compound	method	remark	log10 k<sub>f</sub>(200 °C) in s⁻¹	log10 k<sub>f</sub>(300 °C) in s⁻¹	log10 k<sub>f</sub>(400 °C) in s⁻¹	log10 of the reverse rate coefficient in s⁻¹ per surface site at 300 °C, for unit coverages of the reacting species	log10 γ at 300 °C, γ = reaction probability per gas-surface collision
surface reaction CH<sub>2</sub>CHCHCCH<sub>2</sub>_ads → CH<sub>2</sub>CCHCCH<sub>2</sub>_ads + H_ads on NiSi(010) terminated by both Ni and Si atoms (axis convention b < a < c)	harmonic transition-state theory on r2SCAN+rVV10//rev-vdW-DF2	the same calculation in rev-vdW-DF2 missed its lab check on barriers; only an estimate, as no saddle converged	3.6	5.2	6.4	4.1	0.0